DFT results

Crystal, Symmetry, Functional, Mass per unit volume [g/cm3], Signed distance to the hull of all other phases (positive above) [meV per atom], E_coh per atom [eV per atom]
Cd4TeSe3, "I-42m, tetragonal", r²SCAN, 5.58, 8, 2.48